Simulation summary

formula  symmetry  system  method  remark  result
Sc single atom + V_S(top) + V_S(bottom), nearest pair, in free-standing 1T-ZrS2 monolayer  -  -  RPBE on r²SCAN+rVV10 geometries  the same calculation in r2SCAN+rVV10 missed its lab check; may not be converged; includes a lasting relaxation of the sheet; the empty opening is metastable; the highest hop lies on one face, not in the crossing  saddle-point energy for permeation relative to the free atom -3.25 eV; energy difference between the penetration transition state and an adatom on the pristine sheet, positive if the transition state is higher 1.16 eV
interstitial Fe atom in organosilicate glass (SiCOH) with a single methyl group per Si  -  total charge +1, sample mean over the set of cells  HSE06 on r²SCAN geometries  not checked against measurements; the glass is a bond-switching model  barrier for 10 Å migration out of its deepest site 0.91 eV
monoclinic HfO2  P21/c  C on O's site next to Nb on Hf's site, charge 0, spin 1/2, on the O site with 4 Hf at a mean 2.20 Å, about C1 symmetry, nucleus: Hf with 6 O at 2.03 to 2.25 Å and 1 C at 2.37 Å, 2.37 Å from the atom with the most spin  hybrid DFT (HSE06)  hardly checked against measurements for such a metal; this charge is never the stable one; the isotropic part lacks core polarization  smallest-magnitude principal value of the ¹⁷⁷Hf hyperfine tensor 60.9 MHz; principal component of A(¹⁷⁷Hf) with the second-largest magnitude 62.5 MHz; principal component of A(¹⁷⁷Hf) with the largest absolute value 97.5 MHz
wurtzite gallium(III) nitride  P6_3mc, no. 186  Li–Sn complex (Li_Ga–Sn_Ga), charge state 0, total spin 1/2, approximate point group C1  r²SCAN on HSE06 geometries  -  total net spin on gallium atoms -0.02 electrons; total net spin on lithium atoms 0.02 electrons; total net spin on nitrogen atoms 1.00 electrons; total net spin on tin atoms 0.00 electrons
N on O's site near the interface of amorphous Al2O3 on amorphous InGa3Zn2O8  -  2.5 Å into the amorphous InGa3Zn2O8 from interface 1, at a site bonded to 2 Ga + 2 Zn  hybrid DFT (HSE06)  one site in one model  net spin magnetic moment in charge state +3 2 Bohr magnetons; distance from the N atom to its nearest bonded neighbor, O, in the +3 charge state 1.212 Å; atomic charge of N in the intrinsic atomic orbital basis, charge state +3 -0.22 e; largest local magnetic moment by Hirshfeld analysis, on N, charge state +3 0.91 Bohr magnetons
the reaction Cu(hfac)(cod)* → Cu(CF3C(O)CC(CF3)O)(cod)* + H* on Al/Cu-terminated η2-CuAl(001) (axes b < c < a)  -  cod: 1,5-cyclooctadiene, hfac: hexafluoroacetylacetonate  optB88-vdW//rev-vdW-DF2  this method puts whole depositions too far uphill; an adsorbed state has a lower form, perhaps behind a barrier  reaction energy relative to isolated adsorbed species, without coadsorbate interactions 0.78 eV
outward O diffusion at Rh(100)  -  1.7 O/nm², most stable site at 2.15–4.3 Å depth → most stable site at depth ≤ 2.15 Å  r²SCAN+rVV10 on rescaled rev-vdW-DF2 geometries  not checked against measurements; the saddle leads to a state with a displaced host atom; not the effective barrier, as the route passes a lower minimum that would trap the atom  saddle-point energy relative to the initial site, ZPE not included 1.48 eV
the reaction Mo(N(CH3)2)4(g) + 2 CH3OH(g) → Mo(s) + 4 HN(CH3)2(g) + 2 HCHO(g)  -  -  rev-vdW-DF2  this method missed its lab check, putting depositions too far uphill  reaction energy without zero-point or thermal corrections 0.69 eV; ΔG_rxn (200 °C, each gas at 1 bar) -1.64 eV; ΔG_rxn (300 °C, each gas at 1 bar) -2.08 eV; ΔG_rxn (400 °C, each gas at 1 bar) -2.53 eV
sandwich of non-crystalline Ta2O5 between TiN(001) slabs (oxygen content raised by 5.2 atoms per nm²)  -  Ti atom (bonded to 5 N at 1.99 to 2.16 Å; 2.2 Å from the defect's centre; in the electrode's outer plane) at C on O's site (in the electrode's outer plane) in a stack  r²SCAN ΔSCF  atoms' shifts narrowly missed their lab check; one small model of the interface; includes a wider rearrangement of the stack; atoms move off their sites  Ti 2p3/2 core-electron binding energy (CEBE) from the Fermi level, with one-line calibration to experiment 455.56 eV; Ti 2p CLS vs. the average BE in the defect-free electrode interior 0.51 eV
single interstitial Ag atom in a-Ir45Ta55  -  relaxation started from the biggest holes in the network, averaged over sites  RPBE on r²SCAN geometries  not checked against measurements; a learned potential made the glass  incorporation energy with respect to bulk Ag 1.19 eV
reaction of Hf(OH)3Cl with H2O to form Hf(OH)4 and HCl in the gas phase  -  -  transition-state theory with Eckart tunneling on CCSD(T)//ωB97X-D3(BJ)  the same calculation in ωB97M-V missed its lab check on rates; its basis overbinds saddles with such heavy atoms, so the barrier is probably too low  log10 of the high-pressure-limit rate constant (cm³ molecule⁻¹ s⁻¹) at 100 °C -16.8; log10 of the high-pressure-limit rate constant (cm³ molecule⁻¹ s⁻¹) at 200 °C -16.0; log10 of the high-pressure-limit rate constant (cm³ molecule⁻¹ s⁻¹) at 300 °C -15.5; log10 of the high-pressure-limit rate constant (cm³ molecule⁻¹ s⁻¹) at 400 °C -15.1
interstitial H in loosely packed, low-density amorphous InGaZnO4 (5.53 g/cm³)  -  168-atom cell, configuration 5, Fermi energy at the conduction band edge, ½H2 reference  HISS  a learned potential made the glass; the activation energy is too high, to judge by measurements  formation plus migration energy for long-range diffusion, from the lowest-energy site, charge state +1 0.59 eV
otherwise clean GaSb(110)  -  reaction AsH3(g) + CH3* → AsH2* + CH4(g) (exchange with a surface group; the molecule's H atom bonds to the surface group's C atom, and the rest of the molecule stays on the surface) at a surface Ga atom, a neighbouring Sb bears H, 1.58 nm² cell  rev-vdW-DF2//r²SCAN+rVV10  not checked against measurements  surface reaction barrier from the adsorbed reactant, E_act 1.05 eV; E_TS relative to separated reactants 0.54 eV; reverse reaction barrier relative to the adsorbed product state 1.64 eV
bare AlN (10-10) substrate  -  Si atom (in Cl3Si; bonded to 3 Cl, and to Al of the surface) of the adsorbed product of the step Si2Cl6 → SiCl3* + SiCl3* (SiCl3 = trichlorosilyl), surface coverage 1.08 nm⁻²  HSE06 ΔSCF on r²SCAN+rVV10 geometries  its lab check passed, but had no case like this; the product may have lower forms  BE(Si 2p3/2) relative to E_vac of the surface prior to adsorption (single-line experimental calibration) 107.32 eV
clean ruthenium (10-10) surface  -  ordered monolayer of the thiol C8H18S (R-SH → RS* + ½ H2, R = octyl), grafting density 4.36 molecules/nm², 1 per simulation cell  r²SCAN+rVV10 on rev-vdW-DF2 geometries  not checked against measurements  average reaction energy per adsorbate (uncoated surface and gas as reference, negative = favourable) -3.14 eV; work function Φ of the uncoated substrate 4.84 eV
α-cristobalite SiO2(101) surface with 4.9 single silanol groups per nm²  -  C atom (in C4H10BO2; bonded to 2 H, O and C; one of 2 alike) of the adsorbed product of the step O-H* + B(OEt)3 → O-B(OEt)2* + EtOH, surface coverage 0.61 nm⁻²  HSE06 ΔSCF on r²SCAN+rVV10 geometries  not checked against measurements; the product may have lower forms  core-level C 1s binding-energy shift (relative to C bonded to 2 H, O and C in gaseous B(OEt)3) -0.08 eV
Ta interface diffusion at the Rh(111) ∥ α-Al2O3(0001) CSL interface (Al-terminated)  -  3:1 surface unit cells, twist angle 30°, in-plane strain in Al2O3 of -2.2% and -2.2%  RPBE  the same calculation in r2SCAN missed its lab check; an idealized interface; the cell's two interfaces act on each other across the thin layer  energy of substitutional Ta relative to the lowest-energy Ta configuration there 0.00 eV
4H-carborundum  P6_3mc, no. 186  Be–F complex (Be_Si–F_i), 4H polytype, charge -1, on the Si site with 4 C at 1.89 to 1.90 Å, atom: F with 1 C at 1.46 Å and 1 Be at 1.54 Å, part of the defect  DFT (r2SCAN)  -  ground-state q_Bader(F) -0.78 e
monoclinic ZrO2 (001) surface without adsorbates  -  etch step *ZrBr2 + HBr(g) → *ZrBr2-Br + H (on 1 O), where Br is shared with Zr (HBr splitting its H-Br bond; once the site has reacted with 2 HBr), 1.07 nm² slab model  r²SCAN+rVV10  the molecule first splits at other atoms; the saddle may be that of another motion; the surface is metastable, as it has a lower form  zero-point energy term ΔZPE in the reaction barrier from the adsorbed state 0.12 eV; zero-point vibrational energy (ZPVE) contribution to the transition state energy relative to isolated reactants 0.15 eV
tetragonal zirconium orthosilicate  I4_1/amd, no. 141  substitutional La on the Zr site, charge +1, spin 1, about C1 symmetry, nucleus: Zr with 8 O at 2.05 to 2.31 Å, 2.11 Å from the atom with the most spin  DD-PBE0 on HSE06 geometries  the defect's images may have set the spin's place; the isotropic part is numerically unsure by about 3 MHz; the isotropic part lacks core polarization  a_iso(⁹¹Zr) 5.54 MHz
Si(111), with one H on each top Si atom  -  etch step (*Si)SiI3 + I2(g) → *SiI + SiI4(g) (I2 breaking the last Si-Si back bond; once the site has reacted with 2 HI), 1.15 nm² cell  r²SCAN+rVV10  may include the relief of strain in an etched pit; other bonds change too  vibrational zero-point energy of the separated products relative to that of the separated reactants 0.01 eV
orthorhombic zirconium disilicide  Cmcm, no. 63  vacancy-mediated migration of Ta, on Zr's site, paired with a Zr vacancy, axes c < a < b, rich limits from the pure elements or spontaneous vacancy formation, competing phases ignored  RPBE on r²SCAN geometries  the same calculation in r2SCAN missed its lab check; diffusion in real samples may be far faster  E_a for diffusion, equilibrium c_v, Zr-rich 7.77 eV; E_a for diffusion, equilibrium c_v, Si-rich 6.11 eV
reaction of MoCl3I with HI to form MoCl2I2 and HCl in the gas phase  -  -  transition-state theory with Eckart tunneling on PBE0-D3(BJ)//ωB97X-D3(BJ)  the same calculation in ωB97M-V missed its lab check on rates; part of the path wasn't followed, so the barrier may be higher  log10 of the high-pressure-limit rate constant (cm³ molecule⁻¹ s⁻¹) at 100 °C -18.9; log10 of the high-pressure-limit rate constant (cm³ molecule⁻¹ s⁻¹) at 200 °C -17.7; log10 of the high-pressure-limit rate constant (cm³ molecule⁻¹ s⁻¹) at 300 °C -17.0; log10 of the high-pressure-limit rate constant (cm³ molecule⁻¹ s⁻¹) at 400 °C -16.4
H3O⁺-driven hydrolytic Si–C bond breaking in aqueous solution for SiF3–C2H5, a cluster model of an unexposed or plasma-treated low-k film  -  3 added explicit waters, c(etchant) = 1 mol/L, along the associative path  PBE0-D3(BJ)/SMD//B3LYP-D4  this method missed its lab check; probably too high, as the hydronium must stay beside the bond  relative Gibbs energy of the pre-reactive complex (25 °C, separated reactants as zero) 35.1 kJ/mol; free energy of the adduct intermediate relative to the isolated reactants at 25 °C 70.5 kJ/mol; Gibbs energy of the second transition state relative to the separated reactants (Si-O forms, Si-C breaks and 3 H transfers, 25 °C) 175.8 kJ/mol; free energy of the product complex with respect to the isolated reactants at 25 °C -28.5 kJ/mol